DFT results

## cubic CsMnCl3
r2SCAN results
largest spin moment on one atom: 4.535 μB

## triclinic La2ScFeO6 [P-1]
PBEsol results
remark: not the ground state
largest spin moment on one atom: 3.885 μB

## monoclinic KMo2O2Cl7 [C2/c]
WC results
largest spin moment on one atom: 0.799 μB

## Mg5Ni3O8 [R-3m]
LAK results
largest spin moment on one atom: 1.671 μB

## rhombohedral Mn4CrSe8 [R-3m]
HSE06 results
largest spin moment on one atom: 4.356 μB

## triclinic CuZn2P2O8 [P-1], (001) slab, 18.4 Å film
r2SCAN+D3(BJ) results
largest spin moment on one atom: 0.704 μB

## inverse Heusler Fe2CoSi [F-43m]
HSE06 results
largest spin moment on one atom: 3.011 μB

## cubic BaPbFeNbO6 [F-43m]
LDA results
largest spin moment on one atom: 3.714 μB